{"formula": "CuNi6B2", "sg": "No. 71", "xc": "DFT-r2SCAN", "width of hyperbolic range [eV]": 0.00, "mean interband ε2 from 800 to 2500 nm": 59}
{"formula": "Al4Pt3NiSr2", "sg": "No. 115", "xc": "DFT-r2SCAN", "width of hyperbolic range [eV]": 0.00, "mean interband ε2 from 800 to 2500 nm": 41}